DFT results

Task: estimate the PBE result for ErCo4As12 (Im-3, cubic).
Answer: unit cell dimension a 8.369 Å

Experimentally, SnO2 (P42/mnm) has a = 4.73, c = 3.18 Å (cassiterite) and a density of 6950 kg/m³ (tetragonal, 293 K).
Q: What does PBE give for rutile SnO2 (P42/mnm)?
A: The unit cell dimension a is 4.829 Å, the c lattice constant is 3.239 Å, the D$_{calc}$ is 6.628 g/cm³, the mean nearest-neighbour distance is 2.090 Å, the shortest Sn–neighbor distance in the first coordination shell is 2.090 Å and the maximum distance from Sn to its first-shell neighbors is 2.094 Å.

Q: What does PBEsol give for GeSiO$_{4}$ (I4$_{1}$md) (-1% uniaxial strain along [110])?
A: The unit cell dimension a is 6.082 Å, the c lattice constant is 5.583 Å, the D$_{calc}$ is 5.299 g/cm³, the mean nearest-neighbour distance is 1.791 Å, the shortest Si–neighbor distance in the first coordination shell is 1.767 Å and the maximum distance from Si to its first-shell neighbors is 1.855 Å.

Task: estimate the r2SCAN result for Ba$_{3}$ZrTi$_{2}$O$_{9}$ (Pmm2) (at 6 GPa).
Answer: unit cell dimension a 4.036 Å, b lattice parameter 11.99 Å, c lattice constant 4.081 Å, D$_{calc}$ 6.245 g/cm³, mean nearest-neighbour distance 2.114 Å and shortest Ba–neighbor distance in the first coordination shell 2.780 Å

Q: What does PBEsol give for Ca2TiSnO6 (I4/m) (at 8 GPa)?
A: The unit cell dimension a is 5.367 Å, the c lattice constant is 7.860 Å, the D$_{calc}$ is 5.027 g/cm³, the mean nearest-neighbour distance is 2.024 Å and the mean bond length between the Ca site and its 12 nearest neighbours is 2.735 Å.

Q: What does PBEsol give for Fe$_{3}$CoPt$_{3}$Ni$_{5}$ (Pmm2) (+2% biaxial strain in the (001) plane)?
A: The unit cell dimension a is 3.683 Å, the b lattice parameter is 3.686 Å, the c lattice constant is 10.71 Å, the D$_{calc}$ is 12.63 g/cm³, the mean nearest-neighbour distance is 2.559 Å and the shortest Fe–neighbor distance in the first coordination shell is 2.559 Å.

Q: What does PBE give for KLaSn$_{2}$O$_{6}$ (P4/mmm)?
A: The unit cell dimension a is 4.098 Å, the c lattice constant is 8.267 Å, the D$_{calc}$ is 6.118 g/cm³, the mean nearest-neighbour distance is 2.211 Å, the shortest Sn–neighbor distance in the first coordination shell is 2.036 Å and the maximum distance from Sn to its first-shell neighbors is 2.098 Å.

Q: What does PBE give for MgZnF$_{4}$ (Cmmm)?
A: The unit cell dimension a is 6.702 Å, the b lattice parameter is 6.725 Å, the c lattice constant is 3.134 Å, the D$_{calc}$ is 3.895 g/cm³ and the mean nearest-neighbour distance is 2.025 Å.